Calculated properties

Formula & Symmetry & Case & Theory & Remark & Top optical phonon [cm⁻¹] \\
\hline
ScInN2 & R-3m & -3.6% biaxial strain in the (0001) plane, other dimensions held & DFT (LDA) & without LO-TO splitting & 657 \\
Al$_{2}$AsInN$_{2}$ & P3m1 & - & PET-OMat-S (machine-learned potential) & without LO-TO splitting & 691 \\
KYHf$_{2}$O$_{6}$ (potassium yttrium hafnium oxide) & I-42m & - & MACE-MPA-0+D3(BJ) (machine-learned potential) & without LO-TO splitting & 766 \\
MnFe$_{2}$Co intermetallic & P3m1 & - & MACE-MPA-0 (machine-learned potential) & without LO-TO splitting & 195 \\